First-principles data

optB88-vdW//rev-vdW-DF2 predicts that Al(CH3)3* + RuCl2(CO)3* → Al(CH3)3Cl* + RuCl(CO)3* on Ru(0001) (remark: the same calculation in rev-vdW-DF2 missed its lab check; only an estimate, as no saddle converged; further bonds break past the saddle) has an E_act vs. separately adsorbed reactants of 0.48 eV.
RPBE//rev-vdW-DF2 gives Al(CH3)3F* + MoF4* → Al(CH3)2F* + Mo(CH3)F4* on Mo(110) an E_act vs. separately adsorbed reactants of 1.45 eV.